Calculated properties

Within PBEsol on r2SCAN geometries, the model's 12 O atoms bonded to four Al in the amorphous Al2O3 in a stack of amorphous Al2O3 sandwiched between TiN(001) electrodes with 5.2 additional O atoms/nm² (remark: atoms' shifts narrowly missed their lab check; one small model of the interface; the stack has a lower, rebuilt form; the shift's zero is unsure by a few tenths of an eV) is found to have a site-averaged initial-state O 1s XPS shift relative to the mean line 3 to 5.5 Å away from the metal in amorphous Al2O3 of 0.32 eV, a minimum O 1s initial-state CLS with respect to the average line position 3–5.5 Å from the metal in a-Al2O3 of -0.19 eV and a highest O 1s binding energy shift without final-state screening, with zero at the mean line in amorphous Al2O3 at a distance of 3 to 5.5 Å from the metal of 1.09 eV. An O atom (in C3H5O2; bonded to C, and to Hf of the surface; one of 2 alike) of reacted EtCOOH (split into C3H5O2 (on Hf) and H (on O)) on hydroxylated monoclinic HfO2(-111), with 2.3 terminal OH and 2.3 bridging OH per nm² (coverage 0.76 per nm²) was studied in HSE06 ΔSCF on r2SCAN+rVV10 geometries (remark: not checked against measurements; other products may be lower), where its core-level O 1s binding-energy shift (relative to O bonded to C in gaseous EtCOOH) equals -0.96 eV. Ca/Si co-substituted wurtzite AlN with cation-site fractions of 16.7% Ca and 16.7% Si ((0001) film, in-plane biaxial strain -1%, a single quasi-random Al32Ca8Si8N48 configuration) was studied in LDA (remark: the same calculation in r2SCAN+rVV10 missed its lab check), where its ε∞,⊥ equals 4.81 and its ε∞ parallel to c equals 4.96. Within r2SCAN+rVV10, single Zr atom on a freestanding h-BN monolayer with a tetravacancy made by removing one nitrogen atom and its three nearest neighbours (at the site where it adsorbs) (remark: this method missed its lab check) is found to have a magnitude of z relative to the sheet midplane of 0.01 Å.